First-principles data

formula  symmetry  theory  E_f [eV per atom]
Mn2Ni4AlSb  #123  DFT (r2SCAN)  -0.34
Cr2VMoO8  Imm2  r2SCAN+U  -2.22